Calculated properties

According to r2SCAN+rVV10, a shorted capacitor of wurtzite AlN (0001) between RuAl(110) electrodes (8 cation planes thick, CsCl-type RuAl strained to fit the film, abrupt single-domain model, polarized from bottom to top, with one N vacancy in the outermost layer at the top interface, one per 83 Å², neutral cell, planes counted from the interface that the polarization points away from) (remark: not checked against measurements; the electrode is strained by up to 6.2%; an electrode reconstructed) has a defect-induced band-edge shift in cation plane 1 (referenced to E_F) of -0.04 eV, a defect-induced band-edge shift in cation plane 2 (referenced to E_F) of -0.13 eV, a defect-induced band-edge shift in cation plane 3 (referenced to E_F) of -0.22 eV, a defect-induced band-edge shift in cation plane 4 (referenced to E_F) of -0.32 eV, a defect-induced band-edge shift in cation plane 5 (referenced to E_F) of -0.41 eV and a defect-induced band-edge shift in cation plane 6 (referenced to E_F) of -0.46 eV.
According to CCSD(T)//ωB97X-D3(BJ), the gas-phase reaction SiF4 + HBr → SiBrF3 + HF (remark: the same calculation in ωB97M-V missed its lab check on activation energies; its basis overbinds saddles with such heavy atoms, so the barrier is probably too low) has a ΔH‡(298 K) relative to separated reactants on the singlet surface of 176.7 kJ mol⁻¹.